DFT results

Q: What does HSE give for Ga$_{3}$Co$_{4}$Mn (R$\bar{3}$m)?
A: The calculated band gap is 0.00 eV.

Task: estimate the revPBE0 result for MgCdSTe (Pmm2) (-2.25% equibiaxial strain in (100), other strain components zero).
Answer: calculated band gap 2.63 eV

Q: What does r²SCAN give for TiO (P-6m2)?
A: The calculated band gap is 0.00 eV.

Task: estimate the B3PW91 result for AgCaSrSb (F$\bar{4}$3m) (remark: doubtful).
Answer: calculated band gap 0.56 eV

Task: estimate the r²SCAN result for VNbWP3 (R3).
Answer: calculated band gap 0.00 eV

Q: What does evGW@r²SCAN give for BiBa$_{2}$KO$_{5}$ (Immm)?
A: The calculated band gap is 3.74 eV.

Q: What does HSE give for Ca$_{3}$N$_{2}$ (P$\bar{3}$m1) (+2.4% equibiaxial strain in (10$\bar{1}$0), other strain components zero)?
A: The calculated band gap is 2.44 eV.
In the lab, unstrained Ca3N2 (α, anti-bixbyite, Ia-3) shows a band gap of 1.55 eV.

Q: What does rev-vdW-DF2 give for Co2Sn3Pb (Fmm2) (at 4 GPa)?
A: The calculated band gap is 0.00 eV.

Q: What does DFT-LDA give for Mg3CdO4 (Cmmm)?
A: The calculated band gap is 2.29 eV.

Q: What does HSE give for InScO$_{3}$ (R$\bar{3}$)?
A: The calculated band gap is 4.88 eV.

Q: What does r²SCAN+D3(BJ)-ATM give for ReTiS$_{2}$Te$_{2}$ (P3m1)?
A: The calculated band gap is 0.00 eV.

Task: estimate the optB86b-vdW result for WTa$_{2}$HfO$_{10}$ (P4mm) (shear strain of +5.4% between the [110] and [001] directions).
Answer: calculated band gap 1.93 eV